DD-PBE0 on HSE06 geometries gives substitutional vanadium on the hafnium site in HfSiO₄ (space group I4₁/amd) (charge -2, spin 3/2, about C2v symmetry, nucleus: V with 6 O at 2.12 to 2.22 Å, part of the defect and with the most spin) (remark: transition-metal guests' couplings missed their lab check; the orbital term is left out, and may be large) an isotropic ⁵¹V hyperfine coupling constant of -158 MHz and a b(⁵¹V) (A_∥ = a + 2b) of -4.35 MHz. PBEsol on HSE06 geometries predicts that Sc on Si's site next to vanadium (V, which isn't a vacancy) on Si's site in 4H-SiC (space group P63mc) (4H polytype, charge -1, spin 1/2, on the quasi-cubic site of Si and the quasi-cubic site of Si, about C1 symmetry, nucleus: V with 4 C at 1.88 to 2.00 Å, part of the defect and with the most spin) (remark: transition-metal guests' couplings missed their lab check; the orbital term is left out, and may be large) has an isotropic ⁵¹V hyperfine coupling constant of -59.4 MHz and a b(⁵¹V) (A_∥ = a + 2b) of -78.7 MHz.